{"compound": "tetragonal CuZn2AlTe4", "space_group": "I-42m, no. 121", "method": "AMSET without the carriers' screening of phonons (r2SCAN's bands fitted to HSE06's, with spin-orbit coupling)", "Seebeck coefficient with 10¹⁹ electrons per cm³ at 900 K by AMSET [μV/K]": -292, "rate at which polar phonons scatter electrons in the pure crystal at 900 K [per ps]": 66.6}
{"compound": "orthorhombic Dy3GaO6", "space_group": "Cmc2_1, no. 36", "method": "DFT-HSE06", "density [g/cm³]": 8.22, "energy above competing phases [meV/atom]": 2}
{"compound": "Ru2CuAl3", "space_group": "P-3m1", "method": "DFT-r2SCAN", "net moment [μB per atom]": 0.00}
{"compound": "PdSO4", "space_group": "P42/m", "method": "DFT-HSE06", "calculated least direct gap [eV]": 3.79}
{"compound": "Ca3Zr2O7", "space_group": "Cmcm", "method": "MPB, on r2SCAN with the gap of HSE06", "shortest wavelength at which a waveguide's dispersion is anomalous [nm]": 615}
{"compound": "orthorhombic ScAlGe", "space_group": "Cmcm, no. 63", "method": "r2SCAN, for the best-conducting or the mean polarisation", "remark": "above a zero of ε1 at 0.75 eV that is too damped to count", "energy of the lowest plasmon for the best-conducting or the mean polarisation [eV]": 16.17}
{"compound": "SnO(SO4)", "space_group": "Pnma", "method": "DFT-HSE06", "electronic permittivity": 2.78, "lowest optical vibration at Γ [cm⁻¹]": -13, "highest vibration at Γ, with the longitudinal shift [cm⁻¹]": 1297}
{"compound": "Sr5In2Bi6", "space_group": "Pbam", "method": "DFT-r2SCAN", "ratio of the second-greatest to the greatest of the three principal plasma energies": 0.97, "share of sunlight that a flat surface absorbs [%]": 62, "transmittance of daylight through a film 200 nm thick [%]": 0.00, "plasmonic quality −ε1/ε2 at 555 nm": 0.00, "reflectance at 555 nm [%]": 43, "contrast of the reflectance between polarisations at 555 nm [points]": 3}
{"compound": "rhombohedral Sc2GeI2", "space_group": "R-3m, no. 166", "method": "r2SCAN+rVV10", "energy of formation [eV per atom]": -1.26}
{"compound": "tetragonal Ba2SrTi2O7", "space_group": "I4/mmm, no. 139", "method": "Meep, on r2SCAN with the gap of HSE06", "efficiency of a flat lens's zone at 633 nm [%]": 38.7}
{"compound": "rhombohedral ordered Mg0.8Zn0.2Se", "space_group": "R3m, no. 160", "method": "Boltzmann equation in r2SCAN+rVV10", "share of the lattice thermal conductivity that is tunnelling between modes at 300 K by the Boltzmann equation in r2SCAN [%]": 0.98, "ratio of the best direction's lattice thermal conductivity to the worst's at 300 K by the Boltzmann equation in r2SCAN": 1.39, "lattice thermal conductivity in its worst direction at 300 K by the Boltzmann equation in r2SCAN [W/(m K)]": 10.80, "mean width of the phonons, as a share of their frequency, at 300 K by the Boltzmann equation in r2SCAN [%]": 0.75, "mean lattice thermal conductivity in r2SCAN with dispersion forces at 300 K [W/(m K)]": 13.6}
{"compound": "monoclinic PrAu9Zn3", "space_group": "C2/m, no. 12", "method": "DFT-r2SCAN", "remark": "4f moments left out", "net moment [μB per atom]": 0.00}